Calculated properties

Within DD-RSH-CAM, the Sb self-interstitial in monoclinic InO4Sb (space group P2_1/c, no. 14) (remark: further charges may be stable) is found to have a (+5/+3) charge transition level above the VBM of 2.34 eV, a (+5/+3) charge transition level below the CBM of 1.68 eV, a (+3/+2) charge transition level above the VBM of 3.81 eV, a (+3/+2) charge transition level below the CBM of 0.21 eV, a (+2/+1) charge transition level above the VBM of 3.93 eV and a (+2/+1) charge transition level below the CBM of 0.10 eV.
F on the Bi site in tetragonal Bi3Ca5F (space group I4/mcm, no. 140) (Wyck. 8h, x/a = 0.34, y/b = 0.84, z/c = 0, allowed chemical potentials that minimize the defect's E_f) was studied in r2SCAN+rVV10 with HSE06 band edges (remark: further charges may be stable), where its formation energy with the Fermi level at midgap equals 1.28 eV.
The (001) surface of Al2WO6 (space group P42/mnm) (ending in AlO2 over WO2) was studied in r2SCAN, where its displacement of surface aluminum atoms away from the middle of the slab equals -0.27 Å and its displacement of surface oxygen atoms away from the middle of the slab equals -0.01 Å.
A Ge-site vacancy in monoclinic Ag2CdGeSe3Te (space group Cm, no. 8) was studied in r2SCAN+rVV10 with HSE06 band edges (remark: further charges may be stable), where its number of unpaired electrons (q = +2) equals 0.00, its number of unpaired electrons (q = +1) equals 1 and its number of unpaired electrons (q = -1) equals 1.
Within r2SCAN+rVV10 with HSE06 band edges, substitutional In on the Cd site in orthorhombic Cd2HgSSe2 (space group Cmc2_1, no. 36) (growth conditions most conducive to defect formation) is found to have a formation energy with the Fermi level at midgap of -0.34 eV.
Within r2SCAN+rVV10 with HSE06 band edges, Fe on Sr's site in Sr4BiI5 (space group C2/m) (site 4i at 0.5 0 0.76) is found to have a (0/−1) charge transition level above the VBM of 1.32 eV and a (0/−1) charge transition level below the CBM of 0.67 eV.
Diffusion of interstitial As in β-N4Si3 (space group P6_3/m, no. 176) (q=+1) was studied in HSE06, where its barrier to migration in the [0 0 1] direction equals 0.00 eV.
Within RPA+ on HSE06's orbitals, Ta migration by the interstitial mechanism in ZnS (zinc-blende, charge +2, unpaired electrons: 3) (remark: If the spin changes on the way, to 1 unpaired electrons, the barrier in r2SCAN could be as low as 1.21 eV; If the spin changes on the way, to 1 unpaired electrons, the barrier in HSE06 could be as low as 1.48 eV; this method missed its lab check) is found to have an E_mig for diffusion in three dimensions of 1.68 eV.
Within r2SCAN with HSE06 band edges, a H interstitial in tetragonal Ag5O4PSe (space group P4/nmm, no. 129) (growth conditions most conducive to defect formation) is found to have a formation energy with the Fermi level at midgap of 0.73 eV.
Within HSE06, N on Te's site in BiSbTe3 (space group R3m) (site 3a at 0 0 0.82) is found to have a (0/−1) charge transition level above the VBM of 0.00 eV and a (0/−1) charge transition level below the CBM of 0.64 eV.
Within HSE06, a complex of an Y-site vacancy and substitutional Ge on the Y site in cubic O3Y2 (remark: the host may rearrange around Ge_Y–v_Y(+1)) is found to have a binding energy for Ge_Y⁺¹ + V_Y⁰ -> (Ge_Y–V_Y)⁺¹ (positive = bound) of 1.17 eV.
Gd2WO6 (space group P212121) was studied in r2SCAN, where its E_f equals -3.24 eV/atom. Measurements on Gd2WO6 (C2/c) find a formation enthalpy of -2824 kJ/mol.